Calculated properties

At the drift-diffusion with the PBEsol barrier (HSE06 oxide band edges) level, the TiC electrode on the HfO2/SiO2 bilayer (1.8 nm/0.74 nm) with 3 N at the O plane and 2 Sc at the cap plane shows a threshold voltage of 0.386 V and a channel charge of 4.45 10¹²/cm².

At the DFT code (LDA) level, WC on 2.3 nm HfO2 and 0.7 nm SiO2 shows a threshold voltage of -0.00863 V, a log10 of the gate leakage of -4.67 A/cm², an effective work function of 4.20 eV and a work of separation of 2.50 J/m².

At the VASP (PBE) level, TiN/HfO2 (2.1 nm)/SiO2 (0.5 nm) gate stack with 3 N in the oxygen plane, 4 Hf in the contact plane and 2 vacancies in the second plane shows a threshold voltage of -0.179 V, a log10 of the gate leakage of -1.97 A/cm², a channel charge of 16.2 10¹²/cm² and an effective work function of 4.02 eV.

At the drift-diffusion with the PBEsol/HSE06 barrier level, HfN on 1.8 nm HfO2 and 0.7 nm SiO2, oxygen plane with 1 N shows a threshold voltage of -0.360 V and a channel charge of 17.4 10¹²/cm².

At the VASP (PBE) level, the MoC/2.5 nm HfO2/0.7 nm SiO2 gate stack with a capping plane containing 2 Sc shows a threshold voltage of 0.342 V, a log10 of the gate leakage of -7.34 A/cm², a channel charge of 4.68 10¹²/cm² and an effective work function of 4.56 eV.

According to VASP (PBE), the high-k/metal gate stack of TaC over 2.5 nm HfO2 over 0.5 nm SiO2 with 3 N incorporated in the oxygen plane and 4 V in the contact plane has a threshold voltage of 0.184 V, a log10 of the gate leakage of -5.34 A/cm² and an effective work function of 4.39 eV.